We ran r2SCAN on HfTiSnO6 (space group P2_1/c) and found that its V/N is 11.4 Å3/atom.
When YCrS3 (space group Pnma) is calculated with HSE06, the theoretical direct band gap is 1.15 eV and the theoretical band gap in the presence of spin-orbit coupling is 1.14 eV.
When AlSbO4 (space group P2/c) is calculated with r2SCAN, the modulus of rigidity is 130 GPa and the E is 327 GPa.
We ran r2SCAN on Sc2ZnB6 (space group Pbam) and found that its mass per unit volume is 4.23 g/cm3, its energy above the lowest-energy combination of other phases is 30 meV/atom, its E_coh per atom is 5.76 eV per atom and its DOS at the Fermi level is 0.19 per eV per atom.
When Zr4Pd5Sb5 (space group I-4) is calculated with r2SCAN, the mass per unit volume is 7.89 g/cm3, the energy above the lowest-energy combination of other phases is 11 meV/atom, the E_coh per atom is 4.82 eV per atom and the DOS at the Fermi level is 0.33 per eV per atom.
We ran r²SCAN with the coupling to phonons on V4CP3 (space group P63/mmc) (spin-orbit: if heavy) and found that its Sommerfeld constant from r2SCAN with any spin-orbit coupling correction included is 9.62 mJ/(mol K²).
We ran r²SCAN's bands fitted to HSE06's (with spin-orbit coupling) on CdZnSbAs (space group P2_12_12_1) (temperature: 600, bands: hse06, carriers: holes, doping: 19) and found that its Eg used (HSE06+SOC) is 0.49 eV.
We ran r2SCAN on the (101) surface of Li2BeTe2 (space group I-42d) (remark: perhaps lowered by a distortion) and found that its surface energy is 0.37 J/m².